Simulation summary

According to r2SCAN+U, monoclinic MnSb₂O₆Se in C2/c, #15 has a largest on-site spin moment (sphere-integrated) of 4.11 Bohr magnetons and an E(best non-AM order) − E(best AM order) of -1.2 meV per magnetic atom.

According to r2SCAN+U, monoclinic Li₃CrV₄O₈ in C2/m, #12 has a net spin moment of 0.19 μB per atom.

At the r2SCAN+rVV10 level, Sn3P2Se6 in P-3 shows a first-neighbor distance r(P–Se) of 2.28 Å, a first-neighbor distance r(Sn–Se) of 2.96 Å and a first-neighbor distance r(Sn–P) of 2.97 Å.

According to r2SCAN+rVV10, orthorhombic Rb₂Zn₃Se₄ in Ibam, #72 has an n-type DOS effective mass of 0.22 m_0, a conduction band effective density of states N_c at 300 K of 2.5e+18 cm^-3, an energy separation to the next conduction band of 0.83 eV, an effective hole mass of 1.7 m_0, a m_dh* of 4.6 m_0 and an effective valence band density of states (300 K) of 2.5e+20 cm^-3.

According to r2SCAN+U, triclinic CoVO₃ in P1̄, #2 has a zz component of the Co electric-field-gradient tensor in its principal axis system of 9.23 ×10²¹ V/m², a Co quadrupolar asymmetry parameter η_Q of 0.38, an abs(C_Q) for Co of 93.7 MHz, a highest ν_NQR(Co) of 19.8 MHz, a zz component of the V electric-field-gradient tensor in its principal axis system of 4.09 ×10²¹ V/m² and a V quadrupolar asymmetry parameter η_Q of 0.52.

At the DFT-r2SCAN level, ScCoPt2 in P4/mmm shows a DOS at E_F of 0.34 per eV per atom.

According to r2SCAN+U, Mn6O11F in C2 has a modulus of rigidity (G) of 109 GPa, a Young modulus of 279 GPa, a Poisson ratio of 0.29, a crystal density of 5.08 g/cm³, a bulk modulus of 214 GPa and a Ranganathan–Ostoja-Starzewski anisotropy index of 1.8.

According to r2SCAN+rVV10, PSe in C2/m has a cell volume per atom of 25.1 Å³/atom.

At the r2SCAN+rVV10 level, monoclinic Ca₆Bi₃P in C2/m, #12 shows a cell volume per atom of 34.7 Å³/atom.

At the r2SCAN+rVV10 shifted to the HSE06 gap level, monoclinic Li₃Tl₂I₅ in C2/m, #12 shows a long-wavelength index of refraction of 2.15, an electronic contribution to the dielectric constant of 4.61, an index of refraction at 589 nm of 2.25, an optical anisotropy Δn in the long-wavelength limit of 0.026, an optical anisotropy Δn (589 nm) of 0.034 and a reciprocal dispersive power of 15.

According to r2SCAN+U, orthorhombic Ca₂Fe₂O₅ (dicalcium ferrite) in Pbam, #55 has an elastic tensor component C44 of 92.5 GPa, an elastic tensor component C55 of 82.6 GPa and an elastic tensor component C66 of 68.3 GPa.

According to DFT-r2SCAN, orthorhombic CaPt₅Sb₂ in Immm, #71 has an ε″ (interband, 0.5 eV) of 62, an ε″ (interband, 0.75 eV) of 50, an ε″ (interband, 1 eV) of 35, an ε″ (interband, 1.25 eV) of 28, an ε″ (interband, 1.5 eV) of 22 and an ε″ (interband, 2 eV) of 18.

At the DFT-r2SCAN level, orthorhombic Sc₂CoCuIn₄ in Amm2, #38 shows an elastic tensor component C11 of 116 GPa, an elastic tensor component C12 of 97.7 GPa, an elastic tensor component C13 of 46.9 GPa, an elastic tensor component C22 of 126 GPa, an elastic tensor component C23 of 51.8 GPa and an elastic tensor component C33 of 134 GPa.

At the r2SCAN+rVV10 level, orthorhombic OsOF₃ in Cmcm, #63 shows a magnitude of m_s(Os) with SOC of 0.74 Bohr magnetons.

According to DFT-r2SCAN, Ge2B2O5 in P1 has an average partial charge on germanium by Bader partitioning of 1.37 e, an average partial charge on boron by Bader partitioning of 2.43 e and an average partial charge on oxygen by Bader partitioning of -1.52 e.

According to r2SCAN+rVV10, orthorhombic K₂AuTaS₄ in Fddd, #70 has a centre of gravity of the occupied S 3p states with respect to the top of the valence band of -2.44 eV.